Computed values

With MACE-MPA-0 (machine-learned potential), we obtain for NaZnP [P63/mmc] a shear modulus (Hill average) of 25.54 GPa, a Young's modulus (Hill average) of 64.29 GPa, an elastic constant C11 of 127.6 GPa, an elastic constant C12 of 57.74 GPa, an elastic constant C13 of 18.26 GPa and an elastic constant C33 of 40.10 GPa.
With PET-OMat-S (machine-learned potential), we obtain for NbPdCu4 [F-43m] a longitudinal speed of sound in a polycrystal of 5.237 km/s, a transverse speed of sound in a polycrystal of 2.783 km/s and an elastic Debye temperature of 391.8 K.
With PBEsol, we obtain for MgTiNi4 [F-43m] (in the MgHfNi4 lattice) a resistivity at 300 K of 38.7 μΩ cm.
Calculations on ZrNbAl4 [F-43m] with HSE06 yield a calculated band gap of 0.00 eV.
Calculations on Ti6AlSb2 [P-62m] with PBEsol yield a lowest optical phonon at the zone centre (negative if imaginary) of 109.8 cm⁻¹.
Calculations on Sn3Cd2HgTe6 [P3m1] with HSE06 yield a density of 5.309 g/cm³, a mean distance to the nearest neighbour of 2.905 Å, a lattice constant a of 4.570 Å, a lattice constant c of 26.75 Å and a mean distance from the Sn site to its 4 nearest neighbours of 3.160 Å.
Calculations on HfSSe [P3m1] with evGW@r2SCAN yield a calculated smallest direct gap of 3.039 eV.
With r²SCAN, we obtain for ZnZrF6 [R-3] (ε = +1.6% along [0001], all other strain components zero) a static permittivity of 7.3.